When a-Si18.6Y17Ta3.1O42.9N18.4 is calculated with r²SCAN (remark: a learned potential made the glass), the formation energy is -2.717 eV/atom.
When a-In-Zn-Si-Sn-O (cation ratio In:Zn:Si:Sn = 54:34:6:6) is calculated with r2SCAN+rVV10 (remark: a learned potential made the glass), the electronic dielectric constant is 4.28 and the static dielectric constant is 14.1.
When a-Si0.182C0.659N0.159:H (12 at.% H, ρ = 2.920 g/cm³) is calculated with r2SCAN+rVV10 (remark: a learned potential made the glass; the glass is under strong stress; the alloy has partly unmixed), the harmonic heat capacity (100 K) is 0.126 J/(g K), the harmonic heat capacity (150 K) is 0.272 J/(g K), the harmonic heat capacity (200 K) is 0.428 J/(g K), the harmonic heat capacity (250 K) is 0.581 J/(g K), the harmonic heat capacity (300 K) is 0.725 J/(g K) and the harmonic heat capacity (400 K) is 0.968 J/(g K).
We ran r²SCAN on a Ta-on-Si substitution in a-SiO2 (site average, Fermi energy at the valence-band edge, relative to body-centred cubic tantalum and elemental silicon) (remark: the same calculation in HSE06 failed its lab check; a learned potential made the glass) and found that its formation energy (charge +1) is -1.70 eV, its formation energy (charge 0) is 2.08 eV and its formation energy (charge -1) is 7.22 eV.
When a-SiB0.186C0.243 (ρ = 2.531 g/cm³) is calculated with r2SCAN+rVV10 (remark: a learned potential made the glass; this method failed its lab check; its conductivities tend to be low), the Allen-Feldman thermal conductivity (100 K) is 0.419 W/(m K), the Allen-Feldman thermal conductivity (150 K) is 0.587 W/(m K), the Allen-Feldman thermal conductivity (200 K) is 0.689 W/(m K), the Allen-Feldman thermal conductivity (250 K) is 0.752 W/(m K), the Allen-Feldman thermal conductivity (400 K) is 0.839 W/(m K) and the Allen-Feldman thermal conductivity (500 K) is 0.862 W/(m K).
We ran r2SCAN+rVV10 on amorphous antimony-selenium (5 at.% Sb and 95 at.% Se) (remark: a learned potential made the glass) and found that its density is 4.295 g/cm³, its Young's modulus is 11.734 GPa, its mean coordination is 2.067, its mean bond length is 2.402 Å and its formation energy is 0.066 eV/atom.
We ran r2SCAN+rVV10 on amorphous La63Zr16Hf12Ti9 oxide (remark: a learned potential made the glass; this method failed its lab check; its conductivities tend to be low) and found that its Allen-Feldman thermal conductivity (100 K) is 0.417 W/(m K), its Allen-Feldman thermal conductivity (150 K) is 0.556 W/(m K), its Allen-Feldman thermal conductivity (200 K) is 0.651 W/(m K), its Allen-Feldman thermal conductivity (250 K) is 0.715 W/(m K), its Allen-Feldman thermal conductivity (400 K) is 0.810 W/(m K) and its Allen-Feldman thermal conductivity (500 K) is 0.838 W/(m K).
When the O self-interstitial in a-Al2SiO5 (⟨…⟩ over sites) is calculated with HSE06 (remark: this method failed its lab check; a learned potential made the glass; HSE06 spreads holes too much in silica), the transition level above valence band (0/-2) is 2.21 eV and the transition level below conduction band (0/-2) is 3.53 eV.